Calculated properties

substitutional Si on the Zr site in amorphous Ru50Zr50 (mean over sites) was studied in PBEsol on r2SCAN geometries (remark: the same calculation in r2SCAN missed its lab check; a learned potential made the glass; only 1 site gave a value; sites were chosen for an easy hop of the host's atom), where its ΔQ relative to Zr self-diffusion (ΔEm − Eb, vacancy mechanism, Eb > 0 for attraction) equals -0.13 eV.